r2SCAN with HSE06 band edges run on orthorhombic HZO (Cmmm), Ti-for-Zr substitution, in the growth that favours it most, with chemical potentials relative to the elements of -7.8 eV for Ti and -9.04 eV for Zr (remark: the host itself is unstable; the chemical potentials are unsure; not checked against measurements) finished: formation energy with Fermi level at valence band top (charge +2) = -0.46 eV, formation energy with Fermi level at valence band top (charge 0) = 0.18 eV, formation energy with Fermi level at valence band top (charge -1) = 4.03 eV, formation energy with Fermi level at valence band top (charge -2) = 8.94 eV, formation energy with Fermi level in mid gap = 0.18 eV
r2SCAN+rVV10 with HSE06 band edges run on zinc-blende indium arsenide, Pb-for-In substitution, in the growth that favours it most, with chemical potentials relative to the elements of -0.17 eV for Pb and -0.72 eV for In (remark: not checked against measurements) finished: formation energy with Fermi level at valence band top (charge +1) = 0.07 eV, formation energy with Fermi level in mid gap = 0.28 eV
r2SCAN with HSE06 band edges + a hydrogenic model with r2SCAN's band mass run on wurtzite InN (P63mc), interstitial Mg, with chemical potentials relative to the elements of -1.4 eV for Mg (remark: an unsure finite-size correction; a lower state may be missing; not checked against measurements) finished: formation energy with Fermi level at valence band top (charge +1) = 0.21 eV, formation energy with Fermi level at valence band top (charge 0) = 0.88 eV
r2SCAN+rVV10 with HSE06 band edges run on molybdenite (molybdenum disulfide) (P6₃/mmc), Er-for-Mo substitution, in the growth that favours it most, with chemical potentials relative to the elements of -5.88 eV for Er and -2.92 eV for Mo (remark: an unsure finite-size correction; the guest's 4f shell is frozen; not checked against measurements) finished: formation energy with Fermi level at valence band top (charge -3) = 6.21 eV